DFT results

At the LMBJ level, tetragonal barium peroxide (uniaxial [001] strain of -0.75%) shows a calculated band gap of 4.20 eV.
At the HSE06 level, PtRuO4 [Cmmm, #65] (remark: doubtful: the run may have ended in a false, metastable or unconverged electronic or spin state) shows a lowest optical phonon at the zone centre (negative if imaginary) of -1302 cm⁻¹.
According to LDA, CuRh [P4/mmm, #123] has a volume of 12.3 Å³ per atom.
At the HSE06 level, Zn4Cd2MgO7 [Cm, #8] (biaxial ε∥ = +0.5%, (001) plane) shows a calculated smallest direct gap of 2.467 eV, an energy relative to the unstrained cell of 0.390 meV/atom and a mean in-plane stress, positive in tension of 1.158 GPa.